Simulation summary

formula  space group  system  functional  share of the lattice thermal conductivity that is tunnelling between modes at 300 K by the Boltzmann equation in a learned potential [%]  share of the heat-carrying phonons' scattering that is by four-phonon collisions at 300 K by the Boltzmann equation in a learned potential [%]  free path beyond which half of the heat is carried at 300 K by the Boltzmann equation in a learned potential [nm]  lattice thermal conductivity along a at 300 K by the Boltzmann equation in a learned potential [W/(m K)]  lattice thermal conductivity along b at 300 K by the Boltzmann equation in a learned potential [W/(m K)]  lattice thermal conductivity along c at 300 K by the Boltzmann equation in a learned potential [W/(m K)]
K3CuO3  P21/c  temperature: 300  Boltzmann equation in PET-MAD, on a structure that the potential relaxed and DFT didn't  33.97  12.3  9.8  1.19  1.22  1.26